hexagonal intermetallic SrPtZn (space group P-6m2) was studied in PBEsol, where its basal-plane resistivity scaling figure of merit (ρ_0λ) equals 14.52 10⁻¹⁶ Ω m², its ρλ product along [001] equals 25.38 10⁻¹⁶ Ω m², its Poisson's ratio (Voigt–Reuss–Hill average) equals 0.336, its longitudinal acoustic velocity (polycrystalline average) equals 3.417 km/s, its transverse elastic wave velocity in the polycrystal equals 1.697 km/s and its Debye temperature from elastic constants equals 199.7 K.
Within PBEsol, Si3C (space group P-4m2) (-0.8% biaxial strain in the (001) plane) is found to have a basal-plane resistivity scaling figure of merit (ρ_0λ) of 31.05 10⁻¹⁶ Ω m², a strain energy of 1.157 meV per atom and a mean in-plane stress (negative in compression) of -1.446 GPa.
Within PBEsol, face-centered cubic gold (+0.75% uniaxial strain parallel to [111]) is found to have a basal-plane resistivity scaling figure of merit (ρ_0λ) of 8.301 10⁻¹⁶ Ω m², a ρλ product along [001] of 8.464 10⁻¹⁶ Ω m², a strain energy of 0.071 meV per atom and a longitudinal stress in uniaxial tension (+) or compression (−) of 0.410 GPa.
tetragonal intermetallic CaLa2Ru (space group P4/mmm) was studied in PBEsol, where its basal-plane resistivity scaling figure of merit (ρ_0λ) equals 16.48 10⁻¹⁶ Ω m², its ρλ product along [001] equals 27.61 10⁻¹⁶ Ω m², its Poisson's ratio (Voigt–Reuss–Hill average) equals 0.411, its longitudinal acoustic velocity (polycrystalline average) equals 2.762 km/s, its transverse elastic wave velocity in the polycrystal equals 1.076 km/s and its Debye temperature from elastic constants equals 116.1 K.